r2SCAN+rVV10 predicts that the orthorhombic RbSn3Te4(110) surface (Cmmm, orthorhombic) has a surface energy σ of 0.3 J/m².

r2SCAN predicts that the orthorhombic Ni4SiTb(130) surface (Cmmm, orthorhombic) (without spin polarization) has a surface energy σ of 2.1 J/m².

r2SCAN predicts that the tetragonal Ag16HgSe32Si8Zn7(211) surface (I-4, tetragonal) has a surface energy σ of 0.4 J/m².

r2SCAN+rVV10 gives the orthorhombic AlOZr3(130) surface (Cmcm, orthorhombic) a surface energy σ of 1.9 J/m².

r2SCAN predicts that the (110) surface of Ba8Sr8ZrTi15O48 (Imm2) has a surface energy σ of 1.1 J/m².

r2SCAN gives the orthorhombic CaMg6Y(001) surface (Amm2, orthorhombic) a surface energy σ of 0.8 J/m².

r2SCAN predicts that the (103) surface of ThPtSi (I41md) has a surface energy σ of 1.6 J/m².

r2SCAN gives the orthorhombic NiRb2Se4Ta(201) surface (Fddd, orthorhombic) (remark: perhaps lowered by a distortion) a surface energy σ of 0.2 J/m².

r2SCAN gives the cubic HfNi4Pd(211) surface (F-43m, cubic) a surface energy σ of 2.4 J/m².

r2SCAN gives the rhombohedral Bi8Pd8PtY7(0001) surface (R3m, rhombohedral) a surface energy σ of 1.2 J/m².

r2SCAN gives the trigonal C2Ga2TiV3(0001) surface (P3m1, trigonal) a surface energy σ of 2.5 J/m².

r2SCAN gives the tetragonal CdCsNaS2(001) surface (I-4m2, tetragonal) a surface energy σ of 0.2 J/m².